DFT results

At the DFT-HSE06 level, Sn32GeS7F48 (space group R3) shows a computed energy gap including spin-orbit interaction of 1.13 eV.
According to DFT-r2SCAN, FeCo3Sb4 (space group C2/m) has a mass density of 8.61 g/cm³, a decomposition energy (negative if stable) of 145 meV/atom, a cohesive energy of 3.63 eV atom⁻¹ and a DOS(EF) of 0.52 per eV per atom.